Q: What does SevenNet-0 (machine-learned potential) give for AgMgRbTe$_2$ in I$\bar{4}$m2?
A: The bulk modulus is 12 GPa.

Task: estimate the EAM (force field) result for Pt3Cu4 in C2/m.
Answer: bulk modulus 171 GPa

Q: What does PET-MAD-S 1.6 (machine-learned potential) give for Ti3Ir2RhIn3 in P-62m?
A: The bulk modulus is 148 GPa.

Q: What does MACE-MPA-0 (machine-learned potential) give for N$_2$WZn in P6$_3$mc?
A: The bulk modulus is 239 GPa.

Task: estimate the PET-MAD-S 1.6 (machine-learned potential) result for Ti2NbGe in P21/m.
Answer: bulk modulus 135 GPa

Q: What does PBEsol give for Al$_3$Ba$_2$Pt$_2$ in C2/m?
A: The bulk modulus is 69 GPa.

Q: What does r2SCAN give for Au$_4$Mn$_3$ in I4/mmm (remark: not the ground state)?
A: The bulk modulus is 117 GPa.

Task: estimate the PBEsol result for La$_2$Mg$_4$PdPt in Amm2.
Answer: bulk modulus 62 GPa

Task: estimate the MACE-MPA-0 (machine-learned potential) result for Eu2GeAs2 in Cmc21.
Answer: bulk modulus 46 GPa

Q: What does r2SCAN give for Fe$_2$Na$_2$OSe$_2$ in I4/mmm?
A: The bulk modulus is 60 GPa.

Q: What does PBEsol give for Lu4SeS3 in Pm-3m?
A: The bulk modulus is 108 GPa.

Q: What does HSE06 give for CdP$_2$Si chalcopyrite?
A: The bulk modulus is 84 GPa.
In the lab, CdP2Si (I-42d) shows a bulk modulus of 97 GPa (chalcopyrite).

Task: estimate the r²SCAN+D3(BJ) result for S$_2$Sn in P4$_2$/nmc.
Answer: bulk modulus 28 GPa
Measurements on S2Sn (berndtite, P-3m1) find a bulk modulus of 29 GPa (single crystal, linear P-V fit to 5 GPa, static compression).

Q: What does SevenNet-0+D3(BJ) (machine-learned potential) give for LiMgInO3 in Imm2?
A: The bulk modulus is 127 GPa.

Q: What does PBEsol give for Mg3Y2Au4 in P-3m1?
A: The bulk modulus is 80 GPa.

Q: What does PET-OMat-S (machine-learned potential) give for ScNbP in Pnma?
A: The bulk modulus is 139 GPa.